ZrWMo2S8 (P-6m2), neutral missing Mo atom, 36-atom cell / r²SCAN+SOC / density of states within about 0.4 eV of the Fermi energy: 0.167 states/eV per atom
Cs2PdS2 (Cmc21) / GGA-PBEsol / electron effective mass m*: 0.96 m_0
Rb2ZrBr6, (111) film, about 12 Å thick (on the ordered crystal's own axes) / HSE / calculated smallest valence-to-conduction band gap at the same k-point: 3.954 eV
Ti2WSi2 (P4/mbm) / HISS+SOC / calculated energy band gap: 0.00 eV
ordered In0.75Ga0.25N (P-4m2), neutral N self-interstitial, 32-atom cell, from the pure elements / GGA-PBEsol / formation energy: 3.50 eV
La2Al2Ge (Cmcm) / HSE / calculated energy band gap: 0.00 eV
Au8CuIn2 (001) (Immm), 5.9 Å film / r²SCAN (remark: doubtful) / WF: 4.73 eV
Mg2AgAlSe4 (I-42m), (100) surface, 11.9 Å film / HSE / conduction band minimum below the vacuum level: 4.46 eV
Cd3SeTe2 (Cc) / r²SCAN / average volume per atom: 33.0 Å^3/atom
Zr2MoGe6 (C222), neutral Mo vacancy, 36-atom cell / r²SCAN / average outward displacement of the defect's nearest neighbors: 0.007 Å / largest host-atom relaxation distance: 0.093 Å
ordered Hg0.25Zn0.75Te (Pmm2) / WC / formation energy: -0.22 eV atom⁻¹
YTiPt6 (P4/mmm), neutral missing Ti atom, 32-atom cell / GGA-PBEsol / density of states within about 0.4 eV of the Fermi energy: 0.626 states/eV per atom
O1-NiO2 (P-3m1), Pt substituting for Ni, 1 in 9 / GGA-PBEsol / calculated largest energy gap near the Fermi level: 0.717 eV / calculated energy gap between occupied and unoccupied states: 0.717 eV
MgAgCu2 (I4/mmm) / PET-MAD-S 1.6 (machine-learned potential) / formation energy: -0.03 eV atom⁻¹
TiFe2Rh, (110) film, about 8 Å thick / r²SCAN (remark: doubtful) / calculated energy band gap: 0.00 eV
Cd6Te5Se (I222) / GGA-PBEsol / formation energy: -0.33 eV atom⁻¹
Sb2Se2Te (C2/m) / r²SCAN0 / calculated energy band gap: 1.33 eV
Mg3Hg2ZnTe6 (P3m1) / LDA / calculated energy gap between occupied and unoccupied states: 0.112 eV
CaYSn2 (P4/mmm) / HSE / c33: 107.3 GPa / c44: 25.17 GPa / Hill-averaged Poisson ratio: 0.290
LaO2 (010) (C2/m), 8.2 Å film / r²SCAN / conduction band minimum below the vacuum level: 0.73 eV
CdZn4Se2Te3 (Cm), (010) surface, 4.2 Å film / optB88-vdW / conduction band minimum below the vacuum level: 3.52 eV
Pb2GeO4 (Pmc21) / MACE-MPA-0 (machine-learned potential) (remark: doubtful: it relaxed to a cell whose proportions differ from the given one's by over 8%) / formation energy: -1.23 eV atom⁻¹
NbVRu2 (P4/mmm) / GGA-PBEsol / bulk modulus K: 262 GPa
ZrIrIn5 (P4/mmm) / rev-vdW-DF2 / density of states within about 0.4 eV of the Fermi energy: 0.452 states/eV per atom
MoNi4 (I4/m) / GGA-PBEsol / density of states within about 0.2 eV of the Fermi energy: 1.030 states/eV per atom
Zr6VSb2 (P31m), Pb substituting for Sb, 1 in 6 / GGA-PBEsol / substitution energy E_sub: 1.33 eV
Ni6In2BiSb (P-6m2) / r²SCAN / density of states within about 0.4 eV of the Fermi energy: 0.573 states/eV per atom
Mg7Au (Fm-3m), neutral Au-on-Mg antisite (next to 2 Au and 10 Mg), 64-atom cell, Au-rich / GGA-PBEsol / formation energy: -1.24 eV
BaAg2SnTe2SSe (P1) / MACE-MPA-0 (machine-learned potential) (remark: doubtful: the cell and its end members may not have kept one structure) / E_mix (ref. BaAg2SnS3Se and BaAg2SnTe3Se, both P1): 10.83 meV per atom
Ir2Si (Pnma), Sb substituting for Si, 1 in 8 / MS1 / density of states within about 0.4 eV of the Fermi energy: 0.499 states/eV per atom
BaCaAg2Zn2 (11-20) (P-3m1), 7.0 Å film / HSE / calculated energy band gap: 0.00 eV
Mn2Rh6B (111) (Fm-3m), 17.9 Å film / r²SCAN+rVV10 / density of states within about 0.2 eV of the Fermi energy: 0.858 states/eV per atom / spin polarization near the Fermi level: 23.75 % / largest atomic spin magnetic moment: 4.387 Bohr magnetons